a shorted capacitor of wurtzite Al0.67Sc0.33N (0001) on Pt(111) and under Hf-ended HfN(111), 8 cation planes thick, ordered alloy with zigzag chains of the rarer cation, fcc Pt and rock-salt HfN strained to fit the film, abrupt single-domain model, polarized toward the top interface, at the interface that the polarization points toward by r2SCAN+rVV10 (remark: not checked against measurements) => 2D density of N(film)···Hf(electrode) close contacts 10.9 per nm², shortest N(film)–Hf(electrode) distance 2.70 Å, mean contact distance between the film's nitrogen and the electrode's hafnium atoms 2.74 Å, 2D density of Al(film)···Hf(electrode) close contacts 21.7 per nm², shortest Al(film)–Hf(electrode) distance 2.89 Å, mean contact distance between the film's aluminum and the electrode's hafnium atoms 2.90 Å